First-principles data

Q: What does r²SCAN give for CeSrCs2Cl6 (R-3m, no. 166)?
A: The density ρ is 3.17 g/cm³, the energy relative to competing phases is 81 meV atom⁻¹, the cohesive energy Ec is 3.93 eV per atom and the total DOS at the Fermi energy is 0.81 per eV per atom.

Task: estimate the r²SCAN result for Nb2GdB6 (P6/mmm, no. 191).
Answer: density ρ 7.45 g/cm³, energy relative to competing phases -18 meV atom⁻¹, cohesive energy Ec 6.76 eV per atom and total DOS at the Fermi energy 0.22 per eV per atom

Task: estimate the r²SCAN+rVV10 result for SnLuCsS4 (C2/m, no. 12).
Answer: density ρ 4.40 g/cm³ and cohesive energy Ec 4.43 eV per atom

Experimentally, Ag2HgI4 (I-4) has a density of 6.02 g/cm³.
Q: What does r²SCAN+rVV10 give for Ag2HgI4 (P-42m)?
A: The density ρ is 5.98 g/cm³, the energy relative to competing phases is 9 meV atom⁻¹ and the cohesive energy Ec is 2.13 eV per atom.

Q: What does r²SCAN give for PtCa3SrO6 (R-3c, no. 167)?
A: The density ρ is 5.67 g/cm³, the energy relative to competing phases is 82 meV atom⁻¹ and the cohesive energy Ec is 5.29 eV per atom.

Q: What does vdW-DF-cx give for Pd4SbTe7 (P3m1, no. 156)?
A: The density ρ is 8.28 g/cm³, the energy relative to competing phases is 11 meV atom⁻¹ and the total DOS at the Fermi energy is 0.34 per eV per atom.

In experiments on BeO (P63mc), the density is 3.01 g/cm³ (α) and the cohesive energy is 1183.1 kJ/mol (298 K, standard enthalpy of atomisation).
Q: What does r²SCAN give for bromellite (beryllium monoxide)?
A: The density ρ is 3.03 g/cm³, the energy relative to competing phases is -2964 meV atom⁻¹ and the cohesive energy Ec is 6.30 eV per atom.

Q: What does r²SCAN give for CuLi2Ge (F-43m, no. 216)?
A: The density ρ is 4.83 g/cm³, the energy relative to competing phases is -28 meV atom⁻¹, the cohesive energy Ec is 3.06 eV per atom and the total DOS at the Fermi energy is 0.25 per eV per atom.

Q: What does r²SCAN give for Np2Cs2O7 (I4/mmm, no. 139)?
A: The density ρ is 6.69 g/cm³ and the cohesive energy Ec is 5.49 eV per atom.

Task: estimate the r²SCAN result for Pd2CuNa6O6 (Cmmm, no. 65).
Answer: density ρ 3.31 g/cm³, energy relative to competing phases 77 meV atom⁻¹ and cohesive energy Ec 3.53 eV per atom

Task: estimate the r²SCAN result for Ga3Gd (P63/mmc, no. 194).
Answer: density ρ 7.81 g/cm³, energy relative to competing phases -5 meV atom⁻¹, cohesive energy Ec 3.71 eV per atom and total DOS at the Fermi energy 0.24 per eV per atom

Task: estimate the PBE result for Ga2Co2Ge (P-4c2, no. 116).
Answer: density ρ 7.91 g/cm³, energy relative to competing phases 60 meV atom⁻¹, cohesive energy Ec 3.98 eV per atom and total DOS at the Fermi energy 0.26 per eV per atom

Q: What does PBEsol give for LaNa2SiO4F (I4/mcm, no. 140)?
A: The density ρ is 4.59 g/cm³.

Task: estimate the r²SCAN+rVV10 result for Hg3BiI3 (P31m, no. 157).
Answer: density ρ 7.90 g/cm³, energy relative to competing phases 58 meV atom⁻¹ and cohesive energy Ec 1.54 eV per atom

Task: estimate the r²SCAN result for Ni7Cu (P4/mmm).
Answer: density ρ 9.28 g/cm³, energy relative to competing phases 25 meV atom⁻¹, cohesive energy Ec 4.53 eV per atom and total DOS at the Fermi energy 0.94 per eV per atom

Task: estimate the r²SCAN+U result for CdFeF5 (Immm).
Answer: density ρ 4.30 g/cm³ and energy relative to competing phases 41 meV atom⁻¹

Q: What does r²SCAN give for CdMn4Li2P4 (Pm, no. 6)?
A: The density ρ is 3.88 g/cm³, the energy relative to competing phases is 11 meV atom⁻¹ and the cohesive energy Ec is 3.40 eV per atom.

Task: estimate the r²SCAN result for HgAu2S2 (P21).
Answer: density ρ 9.25 g/cm³, energy relative to competing phases 29 meV atom⁻¹ and cohesive energy Ec 2.80 eV per atom

Task: estimate the r²SCAN result for double perovskite Ba2NaIO6.
Answer: density ρ 5.95 g/cm³, energy relative to competing phases -80 meV atom⁻¹ and cohesive energy Ec 4.35 eV per atom

Task: estimate the r²SCAN result for Be2Rh2U (P4/nmm, no. 129).
Answer: density ρ 10.43 g/cm³, energy relative to competing phases 131 meV atom⁻¹, cohesive energy Ec 5.27 eV per atom and total DOS at the Fermi energy 0.66 per eV per atom

Task: estimate the r²SCAN result for Ag2Cu7O8 (P2/m).
Answer: density ρ 5.96 g/cm³, energy relative to competing phases 57 meV atom⁻¹, cohesive energy Ec 3.88 eV per atom and total DOS at the Fermi energy 0.18 per eV per atom

Task: estimate the r²SCAN+D4 result for Ge2Sb2Te2Se3 (P-3m1, no. 164).
Answer: density ρ 5.93 g/cm³ and energy relative to competing phases 45 meV atom⁻¹

Task: estimate the PBE result for SmPt2Si2 (I4/mmm).
Answer: density ρ 11.18 g/cm³, energy relative to competing phases 73 meV atom⁻¹ and total DOS at the Fermi energy 0.56 per eV per atom

Q: What does PBE give for TlAg5S3 (P63/mcm)?
A: The density ρ is 6.52 g/cm³, the energy relative to competing phases is -10 meV atom⁻¹ and the cohesive energy Ec is 2.79 eV per atom.

Experiment gives Ho2S3 (monoclinic, P21/m) a density of 5.92 g/cm³.
Q: What does PBE give for Ho2S3 (diholmium trisulfide) (Pnma, no. 62)?
A: The density ρ is 6.63 g/cm³ and the energy relative to competing phases is 22 meV atom⁻¹.

In the lab, Bi5Cu4S10 (C2/m) shows a density of 6.39 g/cm³ (single crystal, X-ray density, X-ray diffraction).
Task: estimate the PBE result for Bi5Cu4S10 (C2/m).
Answer: density ρ 6.30 g/cm³, energy relative to competing phases 6 meV atom⁻¹, cohesive energy Ec 3.31 eV per atom and total DOS at the Fermi energy 0.41 per eV per atom

Q: What does r²SCAN+rVV10 give for NaFe4S4 (P1)?
A: The density ρ is 3.54 g/cm³ and the cohesive energy Ec is 4.31 eV per atom.

Task: estimate the r²SCAN+U result for β-lithium vanadyl arsenate.
Answer: density ρ 3.89 g/cm³ and energy relative to competing phases -28 meV atom⁻¹

Task: estimate the r²SCAN result for Cu4Mn5F18 (C2).
Answer: density ρ 4.43 g/cm³, energy relative to competing phases 31 meV atom⁻¹ and cohesive energy Ec 4.17 eV per atom

Q: What does r²SCAN give for Cr4MnS8 (F-43m, no. 216)?
A: The density ρ is 3.57 g/cm³, the energy relative to competing phases is 45 meV atom⁻¹, the cohesive energy Ec is 4.09 eV per atom and the total DOS at the Fermi energy is 0.23 per eV per atom.

In the lab, Ti (P63/mmc) shows a density of 4.5 g/cm³ (wire) and a cohesive energy of 112 kcal/mol (298 K).
Task: estimate the PBE result for α-titanium (P63/mmc, no. 194).
Answer: density ρ 4.57 g/cm³, energy relative to competing phases 5 meV atom⁻¹, cohesive energy Ec 5.28 eV per atom and total DOS at the Fermi energy 0.97 per eV per atom

Q: What does PBE give for AlHg2F4 (I4/mmm, no. 139)?
A: The density ρ is 7.50 g/cm³, the energy relative to competing phases is 90 meV atom⁻¹, the cohesive energy Ec is 3.47 eV per atom and the total DOS at the Fermi energy is 0.17 per eV per atom.